Simulation summary

LaCrThN4 (I4mm) | r2SCAN | E_f -1.30 eV/atom
Ca4Fe3O9 (Cm, No. 8) | r2SCAN | E_f -2.43 eV/atom